Simulation summary

| Formula | Theory | Remark | Result |
|---|---|---|---|
| baddeleyite-structured HfO₂ (001)–TiAl (101) interface | r²SCAN+rVV10 | this method failed a lab check: a work of adhesion's change between two substrates | separation work 1.86 J/m2; work of adhesion (limited to the metal's work of cohesion) 1.86 J/m2; contact angle 95 deg |
| monoclinic BaBiO₃ (101̄)/cubic CdSe (110) | r²SCAN+rVV10 with HSE06 band edges | - | valence band step from CdSe to BaBiO₃ 0.65 eV; conduction band step from CdSe to BaBiO₃ -0.15 eV |
| polar orthorhombic hafnia-structured ZrO₂ (110)–Cr (110) interface | r²SCAN+rVV10 | - | interfacial spacing d 1.40 Å |
| Ho on AlSb(001) | r²SCAN with HSE06 band edges | this method failed a lab check: a barrier's change between two contacts on one III–V crystal; this method failed a lab check: a barrier's change between two nitrides or other such compounds on Si or Ge; 4f levels left out | n-type SBH 0.60 eV; p-type SBH 0.97 eV |
| cubic ScNiSb (110) with a monoclinic ScTaO₄ (110) overlayer | r²SCAN+rVV10 | - | ideal work of separation (W_sep) 1.04 J/m2; smallest cross-interface atomic separation 2.05 Å; interfacial dipole -0.98 eV |
| ScRe2 on GaN(0001) | DFT-r2SCAN | - | interfacial energy γ -1.56 J/m2 |
| MoO₂ (010)–Nb (110) interface | r²SCAN+rVV10 | this method failed its lab check | separation work 3.39 J/m2; work of adhesion (limited to the metal's work of cohesion) 3.39 J/m2; contact angle 68 deg |
| cubic CsCl (110) with a cubic GeTe (110) overlayer | r²SCAN+rVV10 | - | ideal work of separation (W_sep) 0.32 J/m2; smallest cross-interface atomic separation 3.34 Å; interfacial dipole 0.95 eV |
| amorphous Ba0.6Hf0.4O1.4 on 4H-SiC | DFT-r2SCAN | a learned potential made the glass | insulator density 6.249 g/cm3; gate dielectric optical permittivity ε_opt 3.416 |
| WS₂/SnSe vdW heterojunction | HSE06 with r²SCAN's spin-orbit shift | - | theoretical bandgap of SnSe 1.510 eV; theoretical bandgap of WS₂ 2.044 eV |
| cubic BaS (100)/cubic PbTe (100) | r²SCAN+rVV10 with HSE06 band edges | - | valence band step from PbTe to BaS -1.87 eV |
| In0.5Al0.125Ga0.375P/Zn0.875Mg0.125Se0.75Te0.25 on GaAs(110) | HSE06 + spin-orbit coupling | this method failed a lab check: barrier for electrons | conduction band step from In₀.₅Al₀.₁₂₅Ga₀.₃₇₅P to Zn₀.₈₇₅Mg₀.₁₂₅Se₀.₇₅Te₀.₂₅ -0.090 eV |